Computed values

Formula	Symmetry	Functional	Result	measured
La3BiFe4O12	Pm, No. 6	r2SCAN linear response	magnon bandwidth by linear response 100 meV; Curie-Weiss temperature by linear response -808 K; magnon speed by linear response 35.0 km/s	-
Sr2NiO2Cl2	I4/mmm, No. 139	r2SCAN linear response	magnon bandwidth by linear response 114 meV; Curie-Weiss temperature by linear response -369 K; magnon speed by linear response 50.5 km/s; mean-field Néel temperature by linear response 398 K	-
PbO-type FeSe	-	r2SCAN linear response	magnon bandwidth by linear response 258 meV; Curie-Weiss temperature by linear response -1022 K; magnon speed by linear response 88.5 km/s	-
RbFeZnAs2	P4_2/mmc, No. 131	r2SCAN linear response	magnon bandwidth by linear response 184 meV; Curie-Weiss temperature by linear response -1051 K; magnon speed by linear response 75.7 km/s	-
LiNbO3-type FeScO3	R3c, No. 161	r2SCAN linear response	magnon bandwidth by linear response 96 meV; Curie-Weiss temperature by linear response -791 K; magnon speed by linear response 33.7 km/s	-
Cs2CoFe2O6	I-42d, No. 122	r2SCAN linear response	magnon bandwidth by linear response 288 meV; Curie-Weiss temperature by linear response -1973 K; magnon speed by linear response 83.1 km/s	-
CsFeSnS4	Cm, No. 8	r2SCAN linear response	magnon bandwidth by linear response 120 meV; Curie-Weiss temperature by linear response -1014 K; magnon speed by linear response 66.8 km/s	-
KFeO2	P3_221, No. 154	r2SCAN linear response	magnon bandwidth by linear response 185 meV; Curie-Weiss temperature by linear response -1524 K; magnon speed by linear response 61.7 km/s	-
NdNiO2	P4/mmm, No. 123	r2SCAN linear response	magnon bandwidth by linear response 263 meV; Curie-Weiss temperature by linear response -248 K; magnon speed by linear response 76.8 km/s; mean-field Néel temperature by linear response 421 K	-
orthorhombic LaVO3	-	r2SCAN linear response	magnon bandwidth by linear response 98 meV; Curie-Weiss temperature by linear response -10 K; magnon speed by linear response 23.6 km/s; mean-field Néel temperature by linear response 241 K	Curie-Weiss temperature = -665 K
Pb2CrOsO6	P4/mmm, No. 123	r2SCAN linear response	magnon bandwidth by linear response 251 meV; Curie-Weiss temperature by linear response -675 K; magnon speed by linear response 49.4 km/s	-
tetragonal Ca3Mn2O7	-	r2SCAN linear response	magnon bandwidth by linear response 47 meV; Curie-Weiss temperature by linear response -402 K; magnon speed by linear response 17.5 km/s	-